Relaxed structures from a DFT study of these cases:
- a single W adatom on θ-TaN(0001), with a full layer of NH in the places of the next N
- a 2-atom W cluster on θ-TaN(0001), with a full layer of NH in the places of the next N
- a 3-atom W cluster on θ-TaN(0001), with a full layer of NH in the places of the next N
- a 4-atom W cluster on θ-TaN(0001), with a full layer of NH in the places of the next N
- a 5-atom W cluster on θ-TaN(0001), with a full layer of NH in the places of the next N
- a 6-atom W cluster on θ-TaN(0001), with a full layer of NH in the places of the next N

They can include metastable forms and reference structures, such as a clean host or a free molecule. Learned potentials proposed many of the starting structures, and made any amorphous part.

A slab (H12N48Ta48W2), relaxed in PBEsol with the first 36 atoms held:
110
Lattice="10.1499 0 0 -5.0749 8.79 0 0 0 29.4" pbc="T T F"
Ta 0 0 2
Ta 5.075 0 2
Ta 2.537 1.465 2
Ta 7.612 1.465 2
Ta 0 2.93 2
Ta 5.075 2.93 2
Ta -2.538 4.395 2
Ta 2.537 4.395 2
Ta 0 5.86 2
Ta 5.075 5.86 2
Ta -2.538 7.325 2
Ta 2.537 7.325 2
N 3.383 0 3.44
N 8.458 0 3.44
N 0.846 1.465 3.44
N 5.921 1.465 3.44
N -1.692 2.93 3.44
N 3.383 2.93 3.44
N 0.846 4.395 3.44
N 5.921 4.395 3.44
N -1.692 5.86 3.44
N 3.383 5.86 3.44
N -4.229 7.325 3.44
N 0.846 7.325 3.44
Ta 0 0 4.88
Ta 5.075 0 4.88
Ta 2.537 1.465 4.88
Ta 7.612 1.465 4.88
Ta 0 2.93 4.88
Ta 5.075 2.93 4.88
Ta -2.538 4.395 4.88
Ta 2.537 4.395 4.88
Ta 0 5.86 4.88
Ta 5.075 5.86 4.88
Ta -2.538 7.325 4.88
Ta 2.537 7.325 4.88
N 3.383 -0.001 6.314
N 0.847 1.465 6.31
N 5.92 1.465 6.312
N -1.693 2.932 6.31
N 3.383 2.931 6.314
N 0.847 4.398 6.312
N 5.919 4.396 6.314
N -1.691 5.86 6.315
N 3.384 5.86 6.314
N -4.228 7.322 6.312
N 0.844 7.324 6.314
N 3.382 8.789 6.31
Ta 2.539 1.465 7.75
Ta 0.002 2.932 7.746
Ta -5.073 8.788 7.746
Ta 5.073 -0.001 7.757
Ta 7.612 1.465 7.755
Ta 5.073 2.931 7.757
Ta 2.537 4.396 7.758
Ta 7.609 4.397 7.76
Ta 0 5.86 7.764
Ta 5.075 5.86 7.764
Ta -2.538 7.324 7.758
Ta 2.534 7.323 7.76
N 0.848 1.465 9.139
N 3.38 0 9.162
N 5.924 1.465 9.172
N -1.682 2.938 9.165
N 3.38 2.931 9.162
N 0.85 4.388 9.156
N 5.917 4.386 9.175
N -1.696 5.863 9.18
N 3.379 5.857 9.18
N -4.225 7.332 9.156
N 0.842 7.334 9.175
N 3.393 8.782 9.165
Ta 5.09 0.002 10.623
Ta 10.13 0.001 10.591
Ta 2.566 1.465 10.599
Ta 7.617 1.465 10.612
Ta -0.02 2.929 10.592
Ta 5.09 2.928 10.623
Ta 2.553 4.411 10.637
Ta 7.607 4.394 10.624
Ta -2.522 7.309 10.637
Ta 2.533 7.326 10.624
Ta 0.006 5.852 10.654
Ta 5.081 5.868 10.654
N 8.447 2.931 11.844
N 3.372 8.789 11.844
N 0.792 1.465 11.915
N 5.92 1.465 11.867
N 5.922 4.381 11.866
N -1.695 5.838 11.864
N 3.38 5.882 11.864
N 0.847 7.339 11.866
N 3.338 0 12.018
N 3.337 2.93 12.018
N 0.804 4.479 11.962
N 5.879 7.241 11.962
H 4.146 0.051 12.678
H 4.146 2.88 12.678
H 6.062 1.465 12.878
H -1.662 2.947 12.865
W 1.554 2.985 12.884
H 5.97 4.446 12.883
H -1.686 5.817 12.884
H 3.389 5.903 12.884
H 0.895 7.275 12.884
W -3.521 8.734 12.885
H 3.413 8.773 12.865
H 2.093 1.465 14.012
H 1.204 3.583 14.493
H -3.87 8.137 14.493

A slab (H12N48Ta48W2), relaxed in PBEsol with the first 36 atoms held:
110
Lattice="10.1499 0 0 -5.0749 8.79 0 0 0 29.4" pbc="T T F"
Ta 0 0 2
Ta 5.075 0 2
Ta 2.537 1.465 2
Ta 7.612 1.465 2
Ta 0 2.93 2
Ta 5.075 2.93 2
Ta -2.538 4.395 2
Ta 2.537 4.395 2
Ta 0 5.86 2
Ta 5.075 5.86 2
Ta -2.538 7.325 2
Ta 2.537 7.325 2
N 3.383 0 3.44
N 8.458 0 3.44
N 0.846 1.465 3.44
N 5.921 1.465 3.44
N -1.692 2.93 3.44
N 3.383 2.93 3.44
N 0.846 4.395 3.44
N 5.921 4.395 3.44
N -1.692 5.86 3.44
N 3.383 5.86 3.44
N -4.229 7.325 3.44
N 0.846 7.325 3.44
Ta 0 0 4.88
Ta 5.075 0 4.88
Ta 2.537 1.465 4.88
Ta 7.612 1.465 4.88
Ta 0 2.93 4.88
Ta 5.075 2.93 4.88
Ta -2.538 4.395 4.88
Ta 2.537 4.395 4.88
Ta 0 5.86 4.88
Ta 5.075 5.86 4.88
Ta -2.538 7.325 4.88
Ta 2.537 7.325 4.88
N 3.385 -0.001 6.311
N 8.455 0 6.309
N 0.847 1.467 6.306
N 5.92 1.465 6.312
N -1.693 2.931 6.311
N 3.384 2.931 6.311
N 0.846 4.396 6.311
N 5.92 4.395 6.313
N -1.691 5.86 6.312
N 3.383 5.86 6.312
N -4.228 7.322 6.309
N 0.845 7.325 6.312
Ta 0.001 0.003 7.734
Ta 2.54 1.465 7.754
Ta 7.612 1.467 7.755
Ta -0.002 2.932 7.754
Ta 5.075 2.93 7.762
Ta 2.537 4.394 7.763
Ta 7.611 4.393 7.761
Ta -0.001 5.86 7.762
Ta 5.075 5.859 7.76
Ta -2.536 7.326 7.755
Ta 2.536 7.325 7.76
Ta -0.001 8.788 7.761
N 8.462 0.007 9.138
N 0.852 1.475 9.137
N -4.225 7.332 9.138
N 3.381 0.006 9.165
N 5.929 1.455 9.175
N -1.686 2.931 9.165
N 3.382 2.915 9.174
N 0.834 4.386 9.175
N 5.924 4.4 9.175
N -1.705 5.862 9.175
N 3.385 5.864 9.175
N 0.848 7.33 9.175
Ta 0 0 10.542
Ta 5.079 0.006 10.623
Ta 2.553 1.483 10.624
Ta 7.604 1.464 10.626
Ta 5.082 2.922 10.629
Ta 0.007 2.953 10.624
Ta -2.535 4.402 10.624
Ta 2.533 4.388 10.624
Ta -0.011 5.862 10.629
Ta 5.074 5.855 10.637
Ta -2.535 7.317 10.626
Ta 2.533 7.322 10.637
N 0.839 1.453 11.91
N 5.908 1.457 11.866
N 3.389 2.938 11.857
N 0.849 4.404 11.857
N 5.929 4.382 11.864
N -1.693 5.845 11.866
N 3.375 5.846 11.852
N 0.83 7.326 11.864
N 5.856 7.271 11.942
N 3.368 8.707 11.942
N 8.487 2.841 11.997
N -1.782 8.771 11.998
H 8.025 3.397 12.737
H -1.072 8.649 12.738
H 5.968 1.463 12.886
H 3.393 2.932 12.878
H 0.843 4.406 12.878
H 5.866 4.446 12.881
H -1.717 5.899 12.886
H 3.409 5.906 12.87
H 0.917 7.304 12.881
W 9.304 1.16 13.005
W -3.647 8.639 13.004
H 0.027 0.047 14.254
H 8.473 1.803 14.434
H -2.675 8.252 14.436

A slab (H12N48Ta48W3), relaxed in PBEsol with the first 36 atoms held:
111
Lattice="10.1499 0 0 -5.0749 8.79 0 0 0 29.4" pbc="T T F"
Ta 0 0 2
Ta 5.075 0 2
Ta 2.537 1.465 2
Ta 7.612 1.465 2
Ta 0 2.93 2
Ta 5.075 2.93 2
Ta -2.538 4.395 2
Ta 2.537 4.395 2
Ta 0 5.86 2
Ta 5.075 5.86 2
Ta -2.538 7.325 2
Ta 2.537 7.325 2
N 3.383 0 3.44
N 8.458 0 3.44
N 0.846 1.465 3.44
N 5.921 1.465 3.44
N -1.692 2.93 3.44
N 3.383 2.93 3.44
N 0.846 4.395 3.44
N 5.921 4.395 3.44
N -1.692 5.86 3.44
N 3.383 5.86 3.44
N -4.229 7.325 3.44
N 0.846 7.325 3.44
Ta 0 0 4.88
Ta 5.075 0 4.88
Ta 2.537 1.465 4.88
Ta 7.612 1.465 4.88
Ta 0 2.93 4.88
Ta 5.075 2.93 4.88
Ta -2.538 4.395 4.88
Ta 2.537 4.395 4.88
Ta 0 5.86 4.88
Ta 5.075 5.86 4.88
Ta -2.538 7.325 4.88
Ta 2.537 7.325 4.88
N 3.382 0.004 6.316
N 8.457 0.002 6.311
N 0.847 1.47 6.32
N 5.921 1.465 6.314
N -1.687 2.931 6.32
N 3.38 2.926 6.318
N 0.843 4.393 6.32
N 5.924 4.393 6.312
N -1.69 5.858 6.313
N 3.382 5.858 6.312
N -4.229 7.324 6.31
N 0.844 7.326 6.313
Ta 0.003 0.005 7.743
Ta 5.077 5.856 7.743
Ta -2.536 7.326 7.741
Ta 2.537 7.327 7.749
Ta 5.071 0.002 7.754
Ta 2.531 1.469 7.777
Ta 7.614 1.467 7.755
Ta 0.005 2.93 7.779
Ta 5.074 2.931 7.753
Ta -2.533 4.391 7.757
Ta 2.536 4.394 7.759
Ta -0.001 5.861 7.759
N 8.454 0.011 9.137
N 5.923 7.318 9.123
N 3.375 0.014 9.171
N 0.841 1.464 9.21
N 5.923 1.463 9.174
N -1.677 2.927 9.187
N 3.383 2.921 9.182
N 0.839 4.404 9.19
N 5.932 4.396 9.159
N -1.709 5.862 9.158
N 3.391 5.857 9.164
N 0.842 7.333 9.168
Ta 5.082 0.026 10.608
Ta 7.594 1.47 10.633
Ta 5.082 2.938 10.6
Ta -2.514 4.379 10.62
Ta 2.546 4.413 10.624
Ta 5.046 5.822 10.61
Ta -0.012 5.888 10.635
Ta -2.544 7.34 10.577
Ta 2.536 7.325 10.606
Ta 5.024 8.717 10.564
Ta 2.553 1.506 10.707
Ta 0.046 2.977 10.7
N 3.374 5.861 11.848
N 0.838 7.353 11.848
N 5.909 1.479 11.86
N 3.454 2.976 11.862
N 0.86 4.478 11.874
N 5.874 7.251 11.858
N -1.661 2.902 12.022
N 5.982 4.433 11.992
N -1.644 5.877 11.973
N 3.312 8.708 11.951
N -1.69 8.781 11.979
N 1.177 1.938 12.426
H 5.719 3.73 12.703
H -0.996 8.532 12.705
W 9.457 1.177 12.796
H 5.948 1.407 12.878
H 3.499 2.971 12.882
H 8.171 3.368 12.895
H 0.788 4.588 12.886
H 3.398 5.932 12.865
H 0.916 7.328 12.866
H 1.534 2.712 13.009
W -3.177 5.978 13.017
W -3.53 8.634 12.97
H 0.117 0.146 14.154
H -2.78 7.388 14.197
H 7.039 4.893 14.418

A slab (H12N48Ta48W3, net moment 0.7 μB), relaxed in PBEsol with the first 36 atoms held:
111
Lattice="10.1499 0 0 -5.0749 8.79 0 0 0 29.4" pbc="T T F"
Ta 0 0 2
Ta 5.075 0 2
Ta 2.537 1.465 2
Ta 7.612 1.465 2
Ta 0 2.93 2
Ta 5.075 2.93 2
Ta -2.538 4.395 2
Ta 2.537 4.395 2
Ta 0 5.86 2
Ta 5.075 5.86 2
Ta -2.538 7.325 2
Ta 2.537 7.325 2
N 3.383 0 3.44
N 8.458 0 3.44
N 0.846 1.465 3.44
N 5.921 1.465 3.44
N -1.692 2.93 3.44
N 3.383 2.93 3.44
N 0.846 4.395 3.44
N 5.921 4.395 3.44
N -1.692 5.86 3.44
N 3.383 5.86 3.44
N -4.229 7.325 3.44
N 0.846 7.325 3.44
Ta 0 0 4.88
Ta 5.075 0 4.88
Ta 2.537 1.465 4.88
Ta 7.612 1.465 4.88
Ta 0 2.93 4.88
Ta 5.075 2.93 4.88
Ta -2.538 4.395 4.88
Ta 2.537 4.395 4.88
Ta 0 5.86 4.88
Ta 5.075 5.86 4.88
Ta -2.538 7.325 4.88
Ta 2.537 7.325 4.88
N 0.84 1.466 6.31
N 5.922 1.467 6.313
N -1.691 2.929 6.316
N 3.385 2.936 6.309
N 0.846 4.395 6.316
N 5.92 4.398 6.316
N -1.691 5.858 6.312
N 3.385 5.862 6.319
N 0.849 7.322 6.313
N 5.918 7.324 6.314
N -1.692 8.787 6.306
N 3.382 8.788 6.316
Ta 2.537 1.466 7.726
Ta -2.537 7.322 7.743
Ta 0.006 8.789 7.746
Ta 10.147 0.001 7.76
Ta 7.613 1.461 7.764
Ta 0 2.929 7.758
Ta 5.073 2.934 7.76
Ta -2.537 4.395 7.755
Ta 2.54 4.4 7.761
Ta 0.004 5.855 7.756
Ta 5.076 5.863 7.768
Ta 2.537 7.325 7.771
N 3.393 0.003 9.119
N 0.851 1.47 9.141
N 3.371 2.94 9.143
N 5.912 1.458 9.172
N -1.69 2.928 9.183
N 0.85 4.393 9.177
N 5.927 4.394 9.184
N -1.677 5.858 9.154
N 3.389 5.87 9.199
N -4.231 7.335 9.17
N 0.829 7.326 9.167
N 3.389 8.777 9.188
Ta 2.55 1.471 10.531
Ta 5.08 0.012 10.617
Ta 7.613 1.454 10.629
Ta -0.006 2.924 10.644
Ta 5.075 2.945 10.635
Ta 2.551 4.441 10.64
Ta 7.611 4.356 10.615
Ta 0.01 5.838 10.615
Ta -2.527 7.319 10.593
Ta 5.077 8.77 10.65
Ta 5.085 5.881 10.665
Ta 2.505 7.33 10.67
N 3.336 0.067 11.793
N 5.919 1.477 11.844
N 8.448 0.005 11.871
N 0.864 1.372 11.929
N 3.446 2.925 11.936
N 8.458 2.907 11.874
N 5.937 4.398 11.871
N 3.395 5.879 11.889
N -1.671 5.811 11.955
N -4.223 7.319 11.988
N 0.787 7.339 11.964
N 0.886 4.373 12.063
H -2.159 5.11 12.574
W 1.839 2.747 12.819
H 0.576 5.007 12.844
H 5.885 1.447 12.863
H 8.424 2.866 12.893
H 5.872 4.377 12.89
H 3.414 5.905 12.91
H 3.424 8.781 12.89
W -0.935 7.306 12.963
W -3.234 8.476 13.184
H -2.681 6.939 13.92
H 2.238 1.473 14.086
H -0.242 6.188 14.158
H -1.593 8.425 14.313
H -4.198 8.697 14.636

A slab (H12N48Ta48W4), relaxed in PBEsol with the first 36 atoms held:
112
Lattice="10.1499 0 0 -5.0749 8.79 0 0 0 29.4" pbc="T T F"
Ta 0 0 2
Ta 5.075 0 2
Ta 2.537 1.465 2
Ta 7.612 1.465 2
Ta 0 2.93 2
Ta 5.075 2.93 2
Ta -2.538 4.395 2
Ta 2.537 4.395 2
Ta 0 5.86 2
Ta 5.075 5.86 2
Ta -2.538 7.325 2
Ta 2.537 7.325 2
N 3.383 0 3.44
N 8.458 0 3.44
N 0.846 1.465 3.44
N 5.921 1.465 3.44
N -1.692 2.93 3.44
N 3.383 2.93 3.44
N 0.846 4.395 3.44
N 5.921 4.395 3.44
N -1.692 5.86 3.44
N 3.383 5.86 3.44
N -4.229 7.325 3.44
N 0.846 7.325 3.44
Ta 0 0 4.88
Ta 5.075 0 4.88
Ta 2.537 1.465 4.88
Ta 7.612 1.465 4.88
Ta 0 2.93 4.88
Ta 5.075 2.93 4.88
Ta -2.538 4.395 4.88
Ta 2.537 4.395 4.88
Ta 0 5.86 4.88
Ta 5.075 5.86 4.88
Ta -2.538 7.325 4.88
Ta 2.537 7.325 4.88
N 3.383 0.001 6.312
N 0.847 1.464 6.313
N 5.922 1.467 6.314
N 3.385 2.931 6.315
N 8.458 2.927 6.311
N 0.849 4.393 6.31
N 5.916 4.397 6.314
N -1.693 5.86 6.308
N 3.384 5.86 6.319
N 0.847 7.327 6.312
N 5.916 7.324 6.314
N 3.382 8.788 6.317
Ta 7.611 4.395 7.743
Ta 0 5.857 7.742
Ta -2.546 7.326 7.744
Ta 5.074 0.005 7.753
Ta 2.542 1.466 7.756
Ta 7.614 1.461 7.76
Ta 0.003 2.926 7.75
Ta 5.076 2.934 7.764
Ta 2.544 4.396 7.762
Ta 5.071 5.862 7.769
Ta 2.534 7.324 7.764
Ta 5.075 8.786 7.759
N -1.688 5.867 9.115
N -1.69 8.783 9.139
N 0.853 1.464 9.167
N 5.923 1.465 9.18
N -1.69 2.93 9.166
N 3.38 2.924 9.189
N 0.852 4.39 9.167
N 5.923 4.407 9.165
N 3.381 5.868 9.187
N 0.835 7.325 9.157
N 5.913 7.325 9.183
N 3.381 8.771 9.168
Ta 5.077 0.01 10.62
Ta 10.125 0.026 10.619
Ta 2.551 1.469 10.635
Ta 7.611 1.46 10.64
Ta -0.003 2.93 10.601
Ta 2.547 4.383 10.627
Ta 7.616 4.388 10.59
Ta 0.015 5.842 10.591
Ta -2.524 7.316 10.587
Ta 5.088 2.949 10.653
Ta 5.078 5.838 10.683
Ta 2.475 7.32 10.662
N -1.673 2.929 11.833
N -1.661 5.831 11.848
N 8.373 0.059 11.946
N 0.899 1.444 11.941
N 5.92 1.484 11.857
N 3.385 2.928 11.863
N 0.849 4.37 11.851
N 5.946 4.379 11.934
N -1.664 8.776 11.925
N 3.359 5.888 12.016
N 0.806 7.311 11.972
H 0.589 2.11 12.673
H 8.385 2.987 12.85
H 2.897 5.359 12.778
H 5.954 1.462 12.877
H 3.377 2.834 12.88
H 0.763 4.421 12.868
W -0.908 7.3 12.949
W 4.283 7.525 12.891
W 6.852 5.68 13.105
W -3.51 8.592 13.08
H -0.07 0.264 13.797
N 5.838 6.937 14.026
H 2.042 1.093 14.137
H 7.223 4.327 14.148
H -1.751 6.162 14.181
H -2.036 8.195 14.188
H -0.113 7.396 14.503

A slab (H12N48Ta48W5), relaxed in PBEsol with the first 36 atoms held:
113
Lattice="10.1499 0 0 -5.0749 8.79 0 0 0 29.4" pbc="T T F"
Ta 0 0 2
Ta 5.075 0 2
Ta 2.537 1.465 2
Ta 7.612 1.465 2
Ta 0 2.93 2
Ta 5.075 2.93 2
Ta -2.538 4.395 2
Ta 2.537 4.395 2
Ta 0 5.86 2
Ta 5.075 5.86 2
Ta -2.538 7.325 2
Ta 2.537 7.325 2
N 3.383 0 3.44
N 8.458 0 3.44
N 0.846 1.465 3.44
N 5.921 1.465 3.44
N -1.692 2.93 3.44
N 3.383 2.93 3.44
N 0.846 4.395 3.44
N 5.921 4.395 3.44
N -1.692 5.86 3.44
N 3.383 5.86 3.44
N -4.229 7.325 3.44
N 0.846 7.325 3.44
Ta 0 0 4.88
Ta 5.075 0 4.88
Ta 2.537 1.465 4.88
Ta 7.612 1.465 4.88
Ta 0 2.93 4.88
Ta 5.075 2.93 4.88
Ta -2.538 4.395 4.88
Ta 2.537 4.395 4.88
Ta 0 5.86 4.88
Ta 5.075 5.86 4.88
Ta -2.538 7.325 4.88
Ta 2.537 7.325 4.88
N 3.387 0.005 6.301
N 8.454 0 6.319
N 0.842 1.467 6.313
N 5.923 1.469 6.317
N 3.386 2.935 6.318
N 8.458 2.926 6.317
N 0.849 4.392 6.317
N 5.919 4.392 6.316
N -1.689 5.853 6.306
N 3.381 5.86 6.317
N 0.851 7.324 6.313
N 5.913 7.325 6.305
Ta 5.079 0.003 7.741
Ta 2.536 1.473 7.743
Ta 5.073 5.859 7.747
Ta -2.536 7.327 7.714
Ta 10.143 0.002 7.753
Ta 7.61 1.462 7.776
Ta -0.002 2.929 7.766
Ta 5.076 2.931 7.775
Ta 2.542 4.396 7.773
Ta 7.613 4.389 7.757
Ta 0.004 5.855 7.752
Ta 2.538 7.324 7.772
N 3.387 0.011 9.114
N -1.691 5.857 9.134
N -4.23 7.329 9.122
N 0.83 1.462 9.169
N 5.919 1.473 9.186
N 3.398 2.942 9.192
N 8.446 2.926 9.202
N 0.85 4.392 9.193
N 5.927 4.39 9.179
N 3.384 5.869 9.185
N 0.849 7.32 9.168
N 3.374 8.787 9.202
Ta -2.525 7.328 10.492
Ta 10.127 0.027 10.625
Ta 2.516 1.496 10.575
Ta -0.001 2.916 10.639
Ta -2.525 4.385 10.641
Ta 0.002 5.826 10.625
Ta 5.093 5.864 10.585
Ta 0.007 8.784 10.582
Ta 7.576 1.454 10.677
Ta 5.1 2.958 10.712
Ta 2.56 4.403 10.674
Ta 2.497 7.318 10.691
N 3.319 0.023 11.782
N -4.13 7.334 11.833
N -1.67 2.906 11.887
N 0.849 4.357 11.876
N -1.685 5.91 11.889
N 0.764 7.304 11.929
N 0.917 1.346 11.991
N 5.889 1.399 12.002
N 3.409 2.84 11.997
N 5.965 4.431 11.962
N 3.39 5.796 12.034
N 3.422 8.707 12.026
H 8.057 0.431 12.81
H 0.568 1.941 12.761
H 3.125 3.35 12.846
H 8.422 2.97 12.905
H 0.794 4.526 12.885
W 6.702 5.931 13.068
W 4.33 7.07 13.085
W 4.288 1.046 13.152
W -0.761 7.269 13.18
W -3.188 8.606 13.321
H -4.843 8.576 14.146
H 5.206 5.807 14.207
H 2.75 1.141 14.33
H 0.07 8.681 14.251
H -0.099 6.229 14.398
H -2.541 7.091 14.359
H 3.204 7.383 14.38

A slab (H12N48Ta48W6), relaxed in PBEsol with the first 36 atoms held:
114
Lattice="10.1499 0 0 -5.0749 8.79 0 0 0 29.4" pbc="T T F"
Ta 0 0 2
Ta 5.075 0 2
Ta 2.537 1.465 2
Ta 7.612 1.465 2
Ta 0 2.93 2
Ta 5.075 2.93 2
Ta -2.538 4.395 2
Ta 2.537 4.395 2
Ta 0 5.86 2
Ta 5.075 5.86 2
Ta -2.538 7.325 2
Ta 2.537 7.325 2
N 3.383 0 3.44
N 8.458 0 3.44
N 0.846 1.465 3.44
N 5.921 1.465 3.44
N -1.692 2.93 3.44
N 3.383 2.93 3.44
N 0.846 4.395 3.44
N 5.921 4.395 3.44
N -1.692 5.86 3.44
N 3.383 5.86 3.44
N -4.229 7.325 3.44
N 0.846 7.325 3.44
Ta 0 0 4.88
Ta 5.075 0 4.88
Ta 2.537 1.465 4.88
Ta 7.612 1.465 4.88
Ta 0 2.93 4.88
Ta 5.075 2.93 4.88
Ta -2.538 4.395 4.88
Ta 2.537 4.395 4.88
Ta 0 5.86 4.88
Ta 5.075 5.86 4.88
Ta -2.538 7.325 4.88
Ta 2.537 7.325 4.88
N 8.448 0.002 6.316
N 0.842 1.47 6.301
N 5.921 1.466 6.321
N 3.388 2.939 6.314
N 8.452 2.93 6.321
N 0.847 4.399 6.32
N 5.924 4.394 6.32
N -1.688 5.854 6.322
N 3.382 5.861 6.319
N -4.227 7.32 6.308
N 0.846 7.322 6.322
N -1.686 8.784 6.31
Ta 10.147 0.001 7.722
Ta 2.542 1.467 7.715
Ta -0.005 2.937 7.746
Ta 5.077 5.861 7.749
Ta -2.531 7.32 7.747
Ta 7.603 1.466 7.773
Ta 5.078 2.934 7.762
Ta -2.536 4.393 7.776
Ta 2.54 4.399 7.767
Ta 0.001 5.856 7.778
Ta 2.535 7.326 7.767
Ta 0.005 8.785 7.761
N 0.834 1.472 9.109
N 3.397 2.946 9.145
N -4.219 7.333 9.137
N -1.681 8.769 9.137
N 8.456 0.006 9.163
N 5.906 1.467 9.195
N 8.448 2.92 9.194
N 0.856 4.394 9.191
N 5.931 4.398 9.187
N -1.69 5.85 9.208
N 3.378 5.867 9.185
N 0.85 7.311 9.215
Ta -0.007 0.03 10.519
Ta 2.549 1.463 10.478
Ta -0.005 2.926 10.599
Ta 5.074 5.879 10.586
Ta -2.51 7.325 10.615
Ta -0.024 8.771 10.64
Ta 7.563 1.441 10.704
Ta 5.071 2.961 10.656
Ta 7.63 4.348 10.698
Ta 2.549 4.428 10.7
Ta 0.01 5.822 10.682
Ta 2.532 7.327 10.669
N 0.964 1.451 11.798
N 8.494 0.005 11.95
N 3.294 0.053 11.937
N 3.326 2.917 11.896
N 0.817 7.314 11.889
N -4.238 7.425 11.865
N 5.805 1.456 12.021
N 8.472 2.891 11.99
N 0.856 4.33 11.99
N 5.886 4.405 12.005
N -1.786 5.858 12.003
N 3.398 5.906 11.964
H -1.159 5.793 12.823
H 0.852 7.351 12.909
W 4.088 1.526 12.979
W 9.237 1.508 13.13
W 6.484 5.829 13.136
W 4.37 7.242 13.111
W 1.408 2.81 13.194
W 1.622 0.03 13.314
H -2.712 7.34 14.063
H 2.972 2.65 14.23
H -0.077 3.026 14.183
H 4.944 5.896 14.242
H 3.081 0.382 14.337
H 7.993 1.59 14.318
H 4.873 8.649 14.307
H 1.335 1.417 14.507
H -2.859 5.112 14.502
H 4.782 1.569 14.581
